Calculated properties

Br2 on Si(100)-(2×1) with each dimer atom capped by a single Cl, 0.85 intact molecules per nm² by r²SCAN+rVV10 -> shortest nonbonded distance from adsorbate Br to surface Cl 3.61 Å, largest change in Br-Br bond length on adsorption 0.002 Å